Simulation summary

compound; case; functional; remark; log₁₀ K_bind (25 °C)
[Co(C2H8N2)(H2O)4]²⁺ + C2H8N2 = [Co(C2H8N2)2(H2O)2]²⁺ + 2 H2O (aqueous); ligand, in any protonation state: ethylenediamine; PBE0-D3(BJ)/SMD//B3LYP-D4 with 12 explicit outer waters; "the same calculation in ωB97M-V/SMD missed its lab check; the method's mean absolute error on like measurements is 2.2 log units; a structure keeps a stray imaginary mode"; 9.0